First-principles data

Calculations on Tm₂Pd₂In (#127) with DFT (r2SCAN) yield a plasma frequency of 3.71 eV, a rms Fermi velocity of 4.89 ×10⁵ m/s, a resistivity times mean free path of 19.5 ×10⁻¹⁶ Ω m², a lowest plasma frequency of 3.26 eV, a highest plasma frequency of 4.47 eV and a resistivity times mean free path along best axis of 14.9 ×10⁻¹⁶ Ω m². With DFT (r2SCAN), we obtain for Rh₂ZnGa (#51) a plasma frequency of 5.60 eV, a rms Fermi velocity of 7.60 ×10⁵ m/s, a resistivity times mean free path of 12.5 ×10⁻¹⁶ Ω m², a lowest plasma frequency of 5.32 eV, a highest plasma frequency of 5.81 eV and a resistivity times mean free path along best axis of 11.3 ×10⁻¹⁶ Ω m². With r2SCAN+rVV10, we obtain for 3R-Nb₂CS₂ a plasma frequency of 3.96 eV, a rms Fermi velocity of 5.58 ×10⁵ m/s, a resistivity times mean free path of 18.9 ×10⁻¹⁶ Ω m², a lowest plasma frequency of 1.84 eV, a highest plasma frequency of 4.67 eV and a resistivity times mean free path along best axis of 13.7 ×10⁻¹⁶ Ω m². Calculations on Sc₄Pd₇Ga₆ (#229) with DFT (r2SCAN) yield a plasma frequency of 3.08 eV, a rms Fermi velocity of 3.73 ×10⁵ m/s and a resistivity times mean free path of 21.4 ×10⁻¹⁶ Ω m². Calculations on MnPd5Sn (P4/mmm) with DFT (r2SCAN) yield a plasma frequency of 5.33 eV, a rms Fermi velocity of 6.60 ×10⁵ m/s, a resistivity times mean free path of 12.8 ×10⁻¹⁶ Ω m², a lowest plasma frequency of 5.12 eV, a highest plasma frequency of 5.73 eV and a resistivity times mean free path along best axis of 11.9 ×10⁻¹⁶ Ω m². Calculations on Y₂RhCu (#11) with DFT (r2SCAN) yield a plasma frequency of 3.88 eV, a rms Fermi velocity of 4.02 ×10⁵ m/s, a resistivity times mean free path of 14.1 ×10⁻¹⁶ Ω m², a lowest plasma frequency of 3.07 eV, a highest plasma frequency of 4.55 eV and a resistivity times mean free path along best axis of 10.3 ×10⁻¹⁶ Ω m². With DFT (r2SCAN), we obtain for CaRu₂Al₁₀ (#63) a plasma frequency of 2.44 eV, a rms Fermi velocity of 3.52 ×10⁵ m/s, a resistivity times mean free path of 31.7 ×10⁻¹⁶ Ω m², a lowest plasma frequency of 2.17 eV, a highest plasma frequency of 2.63 eV and a resistivity times mean free path along best axis of 27.4 ×10⁻¹⁶ Ω m². Calculations on LaPtZn (#189) with DFT (r2SCAN) yield a plasma frequency of 3.70 eV, a rms Fermi velocity of 3.93 ×10⁵ m/s, a resistivity times mean free path of 15.4 ×10⁻¹⁶ Ω m², a lowest plasma frequency of 3.25 eV, a highest plasma frequency of 4.47 eV and a resistivity times mean free path along best axis of 10.7 ×10⁻¹⁶ Ω m². Calculations on V5As (Cmmm) with DFT (r2SCAN) yield a plasma frequency of 3.32 eV, a rms Fermi velocity of 3.25 ×10⁵ m/s, a resistivity times mean free path of 15.2 ×10⁻¹⁶ Ω m², a lowest plasma frequency of 3.09 eV, a highest plasma frequency of 3.69 eV and a resistivity times mean free path along best axis of 12.1 ×10⁻¹⁶ Ω m². With DFT (r2SCAN), we obtain for Pt₆Cu₅ (#1) a plasma frequency of 3.34 eV, a rms Fermi velocity of 3.03 ×10⁵ m/s, a resistivity times mean free path of 15.3 ×10⁻¹⁶ Ω m², a lowest plasma frequency of 2.76 eV, a highest plasma frequency of 3.93 eV and a resistivity times mean free path along best axis of 11.8 ×10⁻¹⁶ Ω m². Calculations on HoRuGe (#62) with DFT (r2SCAN) yield a plasma frequency of 3.00 eV, a rms Fermi velocity of 2.85 ×10⁵ m/s, a resistivity times mean free path of 16.9 ×10⁻¹⁶ Ω m², a lowest plasma frequency of 2.19 eV, a highest plasma frequency of 3.75 eV and a resistivity times mean free path along best axis of 11.8 ×10⁻¹⁶ Ω m². Calculations on Yb₃TlN (#221) with DFT (r2SCAN) yield a plasma frequency of 2.11 eV, a rms Fermi velocity of 1.14 ×10⁵ m/s, a resistivity times mean free path of 20.7 ×10⁻¹⁶ Ω m² and a spin polarisation of current of 28 %.